crystal, space group, system, theory, remark, result
ordered CdSe0.8Te0.2, R3m, "ε_biax = +1% in the (11-20) plane, all other strains zero", Stillinger-Weber (force field), -, E_strained − E_unstrained 2.148 meV per atom; avg. in-plane stress (+ = tension) 1.172 GPa
GeSb2Te4, R3m, -1.2% uniaxial strain along [11-20], r2SCAN+rVV10, -, E_strained − E_unstrained 0.907 meV per atom; applied uniaxial stress (σ > 0 for tension) -0.748 GPa
Ta2Co, I4/mcm, +2% isotropic strain within the (110) plane, GGA-PBEsol, -, E_strained − E_unstrained 11.42 meV per atom; avg. in-plane stress (+ = tension) 5.750 GPa
C13H11Br2N2Sb, Cm, -0.8% isotropic strain within the (001) plane, GGA-PBEsol, -, E_strained − E_unstrained 0.052 meV per atom; avg. in-plane stress (+ = tension) -0.082 GPa
Sm4SbSe3, I4/mmm, "ε_biax = -3% in the (001) plane, all other strains zero", PET-OMat-S (machine-learned potential), -, E_strained − E_unstrained 31.42 meV per atom; avg. in-plane stress (+ = tension) -6.738 GPa
Au2InBi, P4/mmm, -2.25% uniaxial strain along [100], PET-MAD-S 1.6 (machine-learned potential), -, E_strained − E_unstrained 0.756 meV per atom; applied uniaxial stress (σ > 0 for tension) -0.315 GPa
CsHBr2, I4/mcm, +0.75% shear strain between [110] and [001], GGA-PBEsol, -, E_strained − E_unstrained 0.030 meV per atom; shear component of the stress tensor 0.041 GPa
Au7In2Ga2, C2/m, -1.5% isotropic strain within the (001) plane, HSE, doubtful, E_strained − E_unstrained 3.006 meV per atom
ZrAl3-type Pd3In, I4/mmm, under uniaxial strain of +0.5% in the [001] direction, PET-OMat-S (machine-learned potential), -, E_strained − E_unstrained 0.074 meV per atom; applied uniaxial stress (σ > 0 for tension) 0.306 GPa
LaFeSi3, I4mm, -4.5% uniaxial strain along [110], r²SCAN, doubtful, E_strained − E_unstrained 21.68 meV per atom
D019 Fe3Ga, -, under uniaxial strain of +1% in the [0001] direction, GGA-PBEsol, -, E_strained − E_unstrained 0.784 meV per atom; applied uniaxial stress (σ > 0 for tension) 2.779 GPa
ordered Sn0.2Si0.8, I-4m2, -2% isotropic strain within the (001) plane, GGA-PBEsol, -, E_strained − E_unstrained 8.126 meV per atom; avg. in-plane stress (+ = tension) -2.951 GPa